Calculated properties

HSE06 gives La3As2Sb (space group P-3m1, No. 164) a computed energy band gap of 0.00 eV.